Calculated properties

Formula, Symmetry, System, Theory, Result
YIr3B2, P6/mmm, -, GGA-PBEsol, electronic DOS in a window of about ±0.2 eV centered on the Fermi energy 0.307 states/eV per atom; directionally averaged bare plasma frequency 4.493 eV; in-plane Drude plasma frequency 3.199 eV; Drude plasma energy ħω_p along the c axis 6.332 eV; direction-averaged resistivity scaling figure of merit (ρ_0λ) 14.74 10⁻¹⁶ Ω m²; basal-plane ρλ 25.49 10⁻¹⁶ Ω m²
orthorhombic V₂PtSi₂, Immm, -, WC, electronic DOS in a window of about ±0.2 eV centered on the Fermi energy 0.702 states/eV per atom
GeP, R-3m, -, rev-vdW-DF2, electronic DOS in a window of about ±0.2 eV centered on the Fermi energy 0.079 states/eV per atom
tetragonal CoNi₂Cu, P4/mmm, -, r²SCAN, electronic DOS in a window of about ±0.2 eV centered on the Fermi energy 0.711 states/eV per atom; Fermi-surface average of v_F 3.994 10⁵ m/s; spin polarization ratio near the Fermi energy -61.12 %; largest local magnetic moment (spin contribution) 2.006 μB
cubic Pd₇Al, Fm3̄m, -, LDA, electronic DOS in a window of about ±0.2 eV centered on the Fermi energy 1.362 states/eV per atom
YCuAu2, P4/mmm, -, r²SCAN, electronic DOS in a window of about ±0.2 eV centered on the Fermi energy 0.532 states/eV per atom; Fermi-surface average of v_F 6.478 10⁵ m/s
tetragonal Ba₂Cu, I4/mmm, -, LDA, electronic DOS in a window of about ±0.2 eV centered on the Fermi energy 0.944 states/eV per atom; Fermi-surface average of v_F 3.810 10⁵ m/s
hexagonal Ni₂C, P6̄2m, -, N12, electronic DOS in a window of about ±0.2 eV centered on the Fermi energy 0.379 states/eV per atom
tetragonal TiCo₂Al₂, I4/mmm, under an applied pressure of 2 GPa, GGA-PBEsol, electronic DOS in a window of about ±0.2 eV centered on the Fermi energy 0.832 states/eV per atom; spin polarization ratio near the Fermi energy -17.94 %; largest local magnetic moment (spin contribution) 1.304 μB
tetragonal Sr₄ZnAu, P4/mmm, -, LDA, electronic DOS in a window of about ±0.2 eV centered on the Fermi energy 1.273 states/eV per atom
Pt2SSe3, Cm, at 4 GPa, HSE06+D3(BJ), electronic DOS in a window of about ±0.2 eV centered on the Fermi energy 0.104 states/eV per atom
trigonal Ta₂WNb₂C₅, P3m1, -, rSCAN, electronic DOS in a window of about ±0.2 eV centered on the Fermi energy 0.639 states/eV per atom